Calculated properties

Cu2Mg2Ca (C2/m); r²SCAN; near-Fermi-level density of states (DOS, window half-width ≈ 0.2 eV): 0.417 states/eV per atom